Computed values

| formula | space group | method | result | experiment |
|---|---|---|---|---|
| Ta6Nb5 | C2/m | r2SCAN | theoretical energy gap including spin-orbit interaction 0.00 eV | - |
| Cs3As2Br6Cl3 | #164 | r2SCAN+rVV10 | energy above the convex hull 2 meV per atom; cohesion energy 2.88 eV/atom; D_calc 4.21 g/cm³ | - |
| FeNiAs4 | #10 | r2SCAN | shear modulus 85.4 GPa; E 209 GPa; Poisson's ratio 0.23; D_calc 7.29 g/cm³; bulk modulus under hydrostatic loading 122 GPa; universal elastic anisotropy (AU) 1.8 | Fe0.5Ni0.5As2 (alloy, loellingite, Pnnm): density 7.28 g/cm³ |
| Sr2Ni15Zn2 | #166 | r2SCAN | avg. Bader charge (Sr) 1.30 e; avg. Bader charge (Ni) -0.21 e; avg. Bader charge (Zn) 0.31 e | - |
| Rh2CuSn4 | #166 | r2SCAN | E_f -0.29 eV/atom | - |
| Y2Mn3RuGe4 | #115 | r2SCAN | E_f -0.64 eV/atom | - |
| C24H34Cl4N2O4Ti | P-1 | r2SCAN+rVV10 | avg. Bader charge (N) -1.27 e; avg. Bader charge (H) 0.08 e; avg. Bader charge (Ti) 2.21 e; avg. Bader charge (C) 0.21 e; avg. Bader charge (O) -1.19 e; avg. Bader charge (Cl) -0.66 e | - |
| NbC | #194 | r2SCAN | K0 311 GPa | NbC (Fm-3m): bulk modulus 307 GPa (initial value from lattice parameter compression, shock-based marker pressure scale, high-pressure X-ray diffraction) |